| crystal | symmetry | system | method | result |
|---|---|---|---|---|
| monoclinic Mn-Pd-Pt compound Mn2Pd6Pt | C2/m | - | r2SCAN | EFG tensor eigenvalue Vzz for Pt -6.04 ×10²¹ V/m²; EFG asymmetry (Pt) 0.88 |
| monoclinic ZrTeS4 | P2/m | - | r2SCAN+rVV10 shifted to the HSE06 gap | direct optical absorption coefficient α at λ = 589 nm 17 per μm |
| tetragonal Ti-Cr-In compound Ti2CrIn | P4/mmm | - | r2SCAN | maximum magnon velocity 62 km/s; minimum spin-wave velocity 48 km/s |
| TlFeOsO6 | P312 | 189Os Mössbauer spectrum | r2SCAN | nuclear quadrupole coupling constant of osmium 0.14 mm/s; EFG tensor eigenvalue Vzz for Os 0.19 ×10²¹ V/m²; EFG asymmetry (Os) 0.00 |
| trigonal Sr2(CN2)F2 | P-3m1 | calculated at 300 K | r2SCAN | lattice component of thermal conductivity (κl) 7.1 W/m-K; κ_lat without phonon-isotope scattering 7.1 W/m-K; lattice thermal conductivity including grain-boundary scattering (100 nm grains) 5.1 W/m-K; lattice thermal diffusivity 3.7 mm²/s; mode-heat-capacity-weighted average anharmonic linewidth as a percentage of frequency 2.2 |
| Sr4BiO6 | R-3c | - | r2SCAN | closest Bi–O contact distance 2.25 angstrom; closest Sr–O contact distance 2.52 angstrom |
| monoclinic Cr-Pd-Au compound CrPd8Au2 | C2/m | - | r2SCAN+SOC | magnetocrystalline anisotropy constant 0.20 MJ/m³; magnetocrystalline energy 0.21 meV per magnetic atom |
| monoclinic lithium silver technetium chloride (Li2AgTcCl8) | C2/m | - | r2SCAN shifted to the HSE06 gap | direct optical absorption coefficient α at λ = 589 nm 15 per μm |
| Cr(110)/B-terminated TiB2(0001) interface | - | - | r2SCAN+rVV10 | angle of contact 34 degrees |
| Cmcm NiB(110) on P6322 CaTa4O11(10-12) | - | - | r2SCAN+rVV10 | interface dipole potential step ΔV 0.24 eV |
| orthorhombic Sr-Ca compound Sr5Ca7 | Pmm2 | - | r2SCAN | N_4d(EF) of Sr in states/(eV·Sr atom) 0.36; N_3d(EF) of Ca in states/(eV·Ca atom) 0.21 |
| Sr2MgIrGa2 | Ibam | 193Ir Mössbauer spectrum | r2SCAN | ΔEQ(Ir) 0.54 mm/s; EFG tensor eigenvalue Vzz for Ir 3.34 ×10²¹ V/m²; EFG asymmetry (Ir) 0.49 |